the Si adatom on Si-terminated MnP-type IrSi(011), ideal cut, lowest-energy termination / r2SCAN (remark: this method missed its lab check on pure metals' adatoms; the perfect crystal would probably distort at 0 K; the crystal distorts easily, so it may depend on the cell; may not be converged with the cell's size) / activation energy Q for [100] diffusion, formation plus migration, at exact stoichiometry and 300 °C: 2.30 eV / activation energy for diffusion perpendicular to [100] (formation + migration), stoichiometric crystal at 300 °C: 1.34 eV